Simulation summary

* gaseous RuO(OH), name: hydroxooxoruthenium: PBE0-D3(BJ)//ωB97X-D3(BJ) (remark: a ground state's spin is unsure) Eel(quartet) − Eel(doublet) 0.12 eV
* reaction Mo((CH3)3CN)2(N(CH3)2)* → Mo((CH3)3CN)2* + N(CH3)2* on Si-terminated Mo3Si(110): harmonic transition-state theory on optB88-vdW//rev-vdW-DF2 (remark: the same calculation in rev-vdW-DF2 missed its lab check on barriers) log10 of the forward rate constant in s⁻¹ at 200 °C 7.1, log10 of the forward rate constant in s⁻¹ at 300 °C 8.1, log10 of the forward rate constant in s⁻¹ at 400 °C 8.8, base-10 logarithm of the per-site reverse rate constant in s⁻¹ at 300 °C and unit coverages 2.9
* Al/Co-terminated (110) face of CoAl with one silver atom substituted at a top-layer aluminum site: r2SCAN+rVV10 on rescaled rev-vdW-DF2 geometries (remark: the same calculation in rev-vdW-DF2 missed its lab check on pure metals; the slab may have a lower magnetic state) substitutional formation energy E_form (Ag supplied by solid silver, Al removed to solid aluminum) 2.21 eV, impurity segregation energy, E(this site) − E(same site type 4.1 Å deep) -1.09 eV
* the aqueous cleavage of the Ge-Si bond of Ge(SiH3)2(OH)-SiH3 (a cluster model of SiGe) by HF2⁻, 3 further explicit waters, etchant at 1 mol/L, direct path with no adduct: ωB97M-V/SMD//B3LYP-D4 (remark: this method missed its lab check) electronic complexation energy (reactant complex minus separated reactants) -36.4 kJ mol⁻¹, product complex (PC) electronic energy relative to infinitely separated reactants -67.6 kJ mol⁻¹
* Mo(NtBu)2(NMe2)2 adsorbed on bare β-Mo2N(001), coverage 0.69 per nm², intact: r2SCAN+rVV10 (remark: the surface is metastable, as it has a lower form) net charge of the adsorbed species by Bader partitioning -1.49 e, ΔΦ_ads -0.97 eV
* NH2/NH-terminated amorphous Si3N4 (4.3 NH2/nm², 4.3 NH/nm²), reaction B2H6 → B2H6* (in which its B-H bond parts), 1.16 nm² cell, gas at 10 Pa: transition-state theory on ωB97M-V//r2SCAN+rVV10 (remark: r2SCAN+rVV10 missed its lab check on sticking probabilities; its edge-sharing tetrahedra may be unusually reactive; one patch of a glass that a learned potential made; other bonds change too; the slab has a lower form) log10(k_rev/s⁻¹) at 250 °C 6.4
* solid Ga(PMe3)H3, molecular crystal, space group P21/m, 2 formula units per primitive cell: rev-vdW-DF2 (remark: this method missed its lab check on differences between like compounds; melting and decomposition are ignored; this method overstates metal-organics' vapor pressures, on average over tenfold; this functional's sublimation energies depend on the pseudopotentials) log10(p_vap/Pa) at -25 °C -0.7, log10(p_vap/Pa) at 25 °C 2.0, log10(p_vap/Pa) at 75 °C 3.8, sublimation point at 1 Torr 302 K
* S_O at the 180° (21-30) domain wall in wurtzite ZnO, an IDB* with a kink every 2½ cells, whose step moves those kinks, charge 0, one defect per 89 Å² of wall: r2SCAN+rVV10 minimum S bond length at the lowest-energy domain-wall site 2.24 Å, Bader partial charge of the sulfur atom at its most favorable site at the domain wall -1.00 e, shortest S bond length in the preferred domain 2.24 Å, Bader charge on S in the energetically favoured domain -1.00 e
* ferroelectric ZrO2 (space group Pca2_1) with yttrium on 12.5% of the cation sites filling contiguous a-normal cation layers in succession and compensated by vacancies on 3.12% of the oxygen sites, stress-free, Zr28Y4O62 cell, uniform polarization reversal through the tetragonal structure: r2SCAN (remark: the polar phase is strongly distorted; includes an atom's hop to another site) spontaneous polarisation along c, taken as half the switched charge 30.1 μC/cm2
* silicon-doped ZrO2 in the polar Pca2_1 phase, Si on 6.25% of cation sites, (111) film at 0% biaxial strain, one quasi-random Zr30Si2O64 cell: HSE06 on r2SCAN+rVV10 geometries (remark: not checked against measurements) calculated Eg (counting any defect levels) 5.42 eV
* HfSeSi [P4/nmm, #129], r2SCAN structure: LAK + Boltzmann transport with a constant mean free path (remark: the same calculation in r2SCAN missed its lab check; so anisotropic that a polycrystal's value can lie far from the mean) normal Hall coefficient at 295 K (low field along a, negative for n-type conduction) -25.9 ×10⁻¹⁰ m³/C, initial slope dρ_H/dB of the ordinary Hall resistivity at 295 K for B ∥ c (negative if electron-like) 1.52 ×10⁻¹⁰ m³/C, ordinary ⟨RH⟩ (295 K, B → 0, orientation average) -16.8 ×10⁻¹⁰ m³/C
* O vacancy with one H inside, in amorphous GaZnO (cation ratio Ga:Zn = 1:1), mean over 4 sites with 2 Ga + 2 Zn around the site, Fermi level at the conduction band minimum, against ½O2 and ½H2: HSE06 (remark: a learned potential made the glass; not checked against measurements) E_form, charge state +1 3.77 eV
* H/Ge(110) surface, H-covered everywhere but the reaction site, reaction SnH4(g) → SnH3* + H* (dissociative adsorption) at two bonded surface atoms (bare Ge and bare Ge), 1.36 nm² cell: HSE06-D3(BJ)//r2SCAN+rVV10 (remark: r2SCAN+rVV10 missed its lab check on barriers) transition-state energy relative to the adsorbed state 0.36 eV, apparent activation energy (TS relative to the separated reactants) -0.23 eV, activation energy for the back reaction 1.92 eV, effective energy barrier (largest climb from any state to any later state on the path) 0.36 eV
* a-InGaZnO (In:Ga:Zn = 1:3:2), O atom (bonded to 1 In and 3 Zn; 3.56 Å from the defect) at interstitial H (charge -1; as a hydroxyl; nearest metals Ga at 2.4 Å, Zn at 2.5 Å, In at 3.1 Å, Ga at 3.4 Å and Zn at 3.7 Å): HSE06 on r2SCAN geometries (remark: such values missed their lab check; a learned potential made the glass; it may ionize in a larger cell; metals trap two of the electrons, and in HSE06 such forms are almost never as stable as charge +1) C_Q (e²qQ/h) of ¹⁷O -3.04 MHz
* amorphous In-Ga-Zn oxide (In:Ga:Zn = 1:4:1), O atom (neighbours Ga at 1.84 Å (which has 5 O), Ga at 2.09 Å (4 O), Ga at 2.21 Å (6 O), In at 2.27 Å (5 O); 2.27 Å from the defect) at an O vacancy (charge +1; the missing O was bonded to 3 Ga; nearest metals Ga at 1.8 Å, Ga at 2.0 Å, Ga at 2.2 Å, Ga at 3.1 Å and Zn at 3.1 Å): r2SCAN (remark: a learned potential made the glass; it may ionize in a larger cell; this form is never the stable one in HSE06) local s spin magnetization inside the PAW sphere 0.010 electrons, p-projected spin density integrated over the atomic PAW sphere 0.058 electrons
* decomposition of chemisorbed or physisorbed CH3C(CH)N to surface-bound CH3C(C)N and H on Al/Ni-terminated NiAl(110): rev-vdW-DF2 (remark: this method missed its lab check) forward activation barrier from the adsorbed reactant 1.00 eV
* clean Cu(111), reaction Ru(EtCp)2 → Ru(EtCp)* + EtCp* (Ru(EtCp)2 = bis(ethylcyclopentadienyl)ruthenium) at a full inhibitor layer of butylphosphonic acid (bound by BuPO3H2 → PC4H10O3* + ½ H2; 5.4 per nm²), 1.48 nm² cell, gas at 10 Pa: transition-state theory on rev-vdW-DF2//r2SCAN+rVV10 (remark: not checked against measurements; a surface atom is drawn up, over an unknown barrier; from a constrained structure, not a true saddle; with estimated vibrations) log10 of the surface reaction rate constant relative to the adsorbed state, k in s⁻¹, T = 250 °C -28.5
* O2 on a GaN(0001) slab with OH on three out of four top Ga atoms and H2O on the others, coverage 0.95 per nm², intact: r2SCAN+rVV10 (remark: the slab has an unscreened polarization field; the surface is metastable, as it has a lower form) deformation energy of the surface 0.00 eV, energy cost of distorting the adsorbate from its free geometry to its adsorbed geometry 0.00 eV, interaction energy between the distorted adsorbate and distorted surface -0.13 eV, nonlocal dispersion contribution to the adsorption energy -0.08 eV, change in zero-point energy upon adsorption 0.02 eV, top harmonic vibrational wavenumber of the adsorbate 1625 cm⁻¹
* H3O⁺-assisted hydrolysis of TaO(OH)2–OTaO(OH)2 (a cluster mimicking Ta2O5) at the Ta–O bond in water, 1 further explicit water, etchant at 1 mol/L, hydrolysis: r2SCAN-D4/SMD//B3LYP-D4 (remark: this method missed its lab check; the change with temperature is unreliable; rough, as its top isn't a saddle; the metal has fewer neighbors than in many solids, so may react far more easily than its film; the metal may hold too few waters; with so few waters the separated reactants lie too high, so the etchant seems too reactive; ωB97M-V's barriers on metals are below measured ones; forms with a further bridge, which can be much lower, were left out) log10 of the per-bond transition state theory rate in s⁻¹ at 80 °C in 1 M etchant 4.8, log10 of the per-bond transition state theory rate in s⁻¹ at 160 °C in 1 M etchant 6.1
* a-InGaZnO (In:Ga:Zn = 1:1:4), Zn atom (bonded to 4 O; 2.62 Å from the defect) at an O vacancy holding two H (charge +2; as one H on metal and a hydroxyl; the missing O was bonded to 2 Ga and 1 Zn; nearest metals Ga at 1.8 Å, Zn at 1.9 Å, Ga at 2.0 Å, Ga at 3.2 Å and Ga at 3.4 Å): HSE06 on r2SCAN geometries (remark: such values missed their lab check; a learned potential made the glass) ⁶⁷Zn quadrupole coupling C_Q (eQV_zz/h) 19.7 MHz
* hydrogen-passivated Si(100)-2×1 surface with a single H on every dimer atom, O atom (in Cl2HMoO; bonded to Mo) of reacted MoO2Cl2 (split into Cl2HMoO (with H from the slab, on Si) and O (on Si)), coverage 0.85 per nm²: HSE06 ΔSCF on r2SCAN+rVV10 geometries (remark: not checked against measurements; other products may be lower; less sure, as electrons probably drifted into a level that the hole pulls down) EB(O 1s) − EB(O 1s, O bonded to Mo in MoO2Cl2 gas) -2.51 eV
* clean Ru(0001), band of the N-H stretch of NH bonded to N and two Ru (one mode per cell) at the reacting site after the step N2H4 → NHNH2* + H* (N2H4 dissociates at a bond to H), 1.0 nm² cell: rev-vdW-DF2 (remark: such values missed their lab check in r2SCAN+rVV10; the product may have lower forms) harmonic frequency 3294 cm⁻¹
* cubic Laves phase Al2Lu [Fd-3m, #227]: r2SCAN + SOC + Boltzmann transport (remark: the same calculation in r2SCAN missed its lab check) intrinsic (phonon-limited) resistivity ρ at 295 K 20.9 μΩ·cm, intrinsic (phonon-limited) resistivity ρ at 373 K 26.9 μΩ·cm, intrinsic (phonon-limited) resistivity ρ at 673 K 47.8 μΩ·cm
* m-HfO2, point defect C_O, in its lowest form at each charge: r2SCAN (remark: the supercell may bias an open shell's anisotropy; not checked against measurements) lowest principal value of the elastic dipole tensor for q = +3, EF = E_VBM (positive = expansive) -6.7 eV, middle eigenvalue of the elastic dipole tensor, charge state +3, EF at the valence band maximum (positive for lattice expansion) 1.4 eV, largest principal elastic dipole component, q = +3, Fermi level referenced to and set at the VBM (positive sign for lattice dilation) 7.3 eV